Calculated properties

## single Re atom on free-standing ML 1H-NbS₂ with one empty S column, activated state for permeation through the membrane
rev-vdW-DF2 results
sheet deformation energy: 3.07 eV

## hydrolytic Zr–N bond scission by H2O in aqueous solution (oxidised zirconium nitride surface modelled as a ZrF₃-NH₂ cluster), hydrolysis in pure water, 3 additional explicit water molecules
DLPNO-CCSD(T)/CBS//B3LYP-D4 plus ωB97M-V/SMD solvation results
remark: this method missed its lab check; the change with temperature is unreliable; the metal has fewer neighbors than in many solids, so may react far more easily than its film; the metal may hold too few waters; ωB97M-V's barriers on metals are below measured ones
lg(k/s⁻¹) per bond from Eyring theory in pure H2O at 80 °C: 5.7
lg(k/s⁻¹) per bond from Eyring theory in pure H2O at 160 °C: 6.9

## bare AlN(0001̄)-2×2 surface with Al adatoms, reaction N2H4(g) → N2H3* + H* (dissociative adsorption; N2H3 goes to the Al adatom and H to the N rest atom) at an adatom and the nearest rest atom (bare Al and bare N), periodic surface cell, 1.00 nm²
r2SCAN+rVV10 results
TS distance between the N and Al atoms that become bonded: 1.96 Å
TS distance between the H and N atoms that become bonded: 1.43 Å
d(N–H) at the TS (bond cleaved): 1.31 Å
lower bound on the imaginary mode frequency at the first-order saddle point: 1275 cm-1

## tetragonal SrTiO3 [I4/mcm], Mn on Ti's site, net spin 3 μB at charge 0 and 4 μB at charge -1
HISS results
remark: depends on the cell's size; may include a distortion of the host itself; such values missed their lab check
free-to-bound emission linewidth at 0 K (hole capture in charge state -1): 0.59 eV

## Ge(110), with one H on each top Ge atom, etch step (*Ge)(*GeH)2GeF + H2O(g) → (*GeH)2GeF(OH) + *GeH (H2O breaking the Ge-Ge back bond), 1.36 nm² cell
rev-vdW-DF2//r2SCAN+rVV10 results
remark: r2SCAN+rVV10 missed its lab check on barriers
energy barrier from the adsorbed reactants to the transition state: 1.30 eV
TS energy relative to isolated reactants: 1.02 eV
reverse barrier height: 0.72 eV

## aqueous-phase Si–H scission by HF₂⁻ in the Si(SiH₃)₃-H cluster model of Si, 1 M etchant, 4 more waters treated explicitly, associative channel
B3LYP-D4/C-PCM results
remark: this method missed its lab check
Gibbs energy change at 25 °C on going from the structure at the foot of the ωB97M-V barrier to the one at its top: 100.2 kJ/mol

## In₂O₃ in the Ia-3 structure with 1.56% substitution of In by Mo (4.8×10²⁰ cm⁻³), neutral periodic dopants (6 O neighbours), undoped r2SCAN lattice, -3 site symmetry
r2SCAN meta-GGA results
remark: not checked against measurements; another form is close in energy, and other methods may prefer it
calculated lattice-strain contribution to the doping-induced band gap change: 0.002 eV

## Cu [Fm3̄m], foreign Sb atom on the (100) crystal face, (9 1̄ 1) vicinal without reconstruction, 11.4 Å wide terraces separated by steps running along [011], Sb–Sb spacing 7.6 Å parallel to the steps
DFT (PBEsol) results
remark: the same calculation in r2SCAN+rVV10 missed its lab check
energetic preference for the best step site over the best terrace site (positive for accumulation at steps): 0.21 eV
step energy change Δβ per unit length (Sb moved from terrace to step): -27 meV/Å
log₁₀(θ_step/θ_terrace) for the most favorable step and terrace sites in the dilute Boltzmann limit at 25 °C: 3.5
log₁₀(θ_step/θ_terrace) for the most favorable step and terrace sites in the dilute Boltzmann limit at 200 °C: 2.2
log₁₀(θ_step/θ_terrace) for the most favorable step and terrace sites in the dilute Boltzmann limit at 400 °C: 1.5

## Si(100)-(2×1), with one F on each dimer atom, one impact of a neutral 25 eV Ne atom, incident along the normal, on a line that passes 1.31 Å from Si 2.5 Å below the top and 0.63 Å from Si 3.9 Å below the top, slab at 0 K, depths below the host's highest atom, negative above it
r2SCAN molecular dynamics results
remark: one trajectory, not a mean
depth coordinate of the projectile at time 26.3 fs: 0.46 Å
depth coordinate of the projectile at time 30.7 fs: 1.11 Å
depth coordinate of the projectile at time 45.9 fs: 2.77 Å
depth coordinate of the projectile at time 69.8 fs: 2.49 Å
depth coordinate of the projectile at time 214.7 fs: 3.55 Å
depth coordinate of the projectile at time 343.7 fs: 3.03 Å

## Ag [Fm-3m], Re on Ag's site at the 1/2⟨110⟩ edge dislocation, Burgers vector 1/2⟨110⟩, line along ⟨112⟩, glide plane (111), one defect per 9.9 Å of line
RPBE on PBEsol geometries results
remark: the same calculation in r2SCAN missed its lab check; relaxed with another moment than this method's; only the best place tried, as it's hardly bound or is repelled
dislocation binding energy E_b (E_b > 0 means attraction): -0.03 eV

## InGaAs2, recoiling Ga atom, CuAu-ordered zinc blende structure, bonded to 4 As, 144-atom cell at 0 K, kicked about 3° off [100], 51° from pointing at a bonded neighbour, on a line that passes 1.9 Å from the As atom 4.5 Å ahead, one trajectory after a recoil of 17.2 eV
r2SCAN molecular dynamics results
time of maximum potential energy: 193.7 fs
distance between the recoiling atom and its original site at the time of maximum PE: 4.73 Å
d_min(As–As) reached in the cell: 2.97 Å
minimum As–Ga distance reached in the cell: 2.02 Å
minimum As–In distance reached in the cell: 2.28 Å
d_min(Ga–Ga) reached in the cell: 1.95 Å

## bixbyite In₂O₃, palladium on the indium site, on In bonded to 6 O at 2.18 Å on average, magnetization 0 μB per cell at charge +1 and 1 μB per cell at charge 0
DD-r2SCAN results
remark: the host also self-traps holes; such values missed their lab check
free-to-bound emission linewidth at 0 K (hole capture in charge state 0): 0.54 eV